DFT results

Q: What does hybrid DFT (HSE06) give for interstitial O near the interface of SiO2 on the polar faces of Al0.25Ga0.75N (5.7 Å into the amorphous SiO2 from interface 2, the N face, (000-1), of Al0.25Ga0.75N against SiO2, bonded to 1 O + 1 Si at charge +1, bonded to 1 Ga + 1 Si at charge -2) (remark: one site in one model; shallow levels aren't counted; includes a wider rearrangement of the stack; the defect moves or rebonds away from this site; its depth differs with its charge)?
A: The equilibrium charge state with EF = E_VBM of Al0.25Ga0.75N is 1 e and the equilibrium charge state with EF at the conduction band edge of Al0.25Ga0.75N is -2 e.

Q: What does HISS give for a regular Si-O bond near the interface of SiO2 on relaxed Si0.25Ge0.75(001) (2.1 Å into the amorphous SiO2 from interface 1, total charge 0, reaction: among the atoms of Si-O + H2, a step that breaks Si-O and H-H and forms Si-H and O-H) (remark: one path at one site in one model; not checked against measurements)?
A: The reaction energy ΔEr (EFS − EIS) is 1.87 eV.